Formula; Symmetry; Case; Theory; Remark; Result
VIr3; Pm-3m; r2SCAN structure; r2SCAN + spin-orbit coupling + Boltzmann transport with a constant mean free path; the same calculation in r2SCAN missed its lab check; ordinary weak-field Hall coefficient at 295 K (negative if electron-like) 0.230 ×10⁻¹⁰ m³/C
SrPd5; P6/mmm; r2SCAN structure; LAK + Boltzmann transport with a constant mean free path; "the same calculation in r2SCAN missed its lab check; the mean Hall coefficient's sign depends on the scattering that is assumed"; "ordinary weak-field Hall coefficient at 295 K (negative if electron-like) (field along a) 0.279 ×10⁻¹⁰ m³/C; ordinary weak-field Hall coefficient at 295 K (negative if electron-like) (field along c) 2.39 ×10⁻¹⁰ m³/C; ordinary weak-field Hall coefficient at 295 K (negative if electron-like) (averaged over directions) 0.984 ×10⁻¹⁰ m³/C"
LiRh2Si2; P4/mbm, tetragonal; r²SCAN geometry; LAK + Boltzmann transport with a constant relaxation time; "the same calculation in r2SCAN missed its lab check on Hall coefficients for a constant mean free path; the mean Hall coefficient's sign depends on the scattering that is assumed"; "ordinary weak-field Hall coefficient at 295 K (negative if electron-like) (field along a) 0.695 ×10⁻¹⁰ m³/C; ordinary weak-field Hall coefficient at 295 K (negative if electron-like) (field along c) -6.72 ×10⁻¹⁰ m³/C; ordinary weak-field Hall coefficient at 295 K (negative if electron-like) (averaged over directions) -1.78 ×10⁻¹⁰ m³/C"
tungsten (W); Im-3m, cubic; r²SCAN geometry; HSE06 + Boltzmann transport with a constant relaxation time; "the same calculation in r2SCAN missed its lab check on Hall coefficients for a constant mean free path; the mean Hall coefficient's sign depends on the scattering that is assumed"; ordinary weak-field Hall coefficient at 295 K (negative if electron-like) -0.262 ×10⁻¹⁰ m³/C
Ti3O; P312, trigonal; r²SCAN geometry; HSE06 + Boltzmann transport with a constant mean free path; "the same calculation in r2SCAN missed its lab check; a component's sign depends on the scattering that is assumed"; "ordinary weak-field Hall coefficient at 295 K (negative if electron-like) (field along a) -6.66 ×10⁻¹⁰ m³/C; ordinary weak-field Hall coefficient at 295 K (negative if electron-like) (field along c) -3.13 ×10⁻¹⁰ m³/C; ordinary weak-field Hall coefficient at 295 K (negative if electron-like) (averaged over directions) -5.48 ×10⁻¹⁰ m³/C"
Cr3Si-type Nb3Si; -; r²SCAN geometry; LAK + Boltzmann transport with a constant mean free path; "the same calculation in r2SCAN missed its lab check; the lattice has imaginary phonons at 295 K in one or more functionals"; ordinary weak-field Hall coefficient at 295 K (negative if electron-like) 1.61 ×10⁻¹⁰ m³/C
D022 HfGa3; -; r²SCAN geometry; r2SCAN + spin-orbit coupling + Boltzmann transport with a constant mean free path; "the same calculation in r2SCAN missed its lab check; the mean Hall coefficient's sign depends on the scattering that is assumed"; "ordinary weak-field Hall coefficient at 295 K (negative if electron-like) (field along a) 2.30 ×10⁻¹⁰ m³/C; ordinary weak-field Hall coefficient at 295 K (negative if electron-like) (field along c) 2.42 ×10⁻¹⁰ m³/C; ordinary weak-field Hall coefficient at 295 K (negative if electron-like) (averaged over directions) 2.34 ×10⁻¹⁰ m³/C"
SrPdIn; Pnma, orthorhombic; DFT-r2SCAN optimised structure, b0 < a0 < c0; HSE06 + Boltzmann transport with a constant mean free path; "the same calculation in r2SCAN missed its lab check; so anisotropic that a polycrystal's value can lie far from the mean"; "ordinary weak-field Hall coefficient at 295 K (negative if electron-like) (field along a) 3.05 ×10⁻¹⁰ m³/C; ordinary weak-field Hall coefficient at 295 K (negative if electron-like) (field along b) -4.31 ×10⁻¹⁰ m³/C; ordinary weak-field Hall coefficient at 295 K (negative if electron-like) (field along c) 3.09 ×10⁻¹⁰ m³/C; ordinary weak-field Hall coefficient at 295 K (negative if electron-like) (averaged over directions) 0.607 ×10⁻¹⁰ m³/C"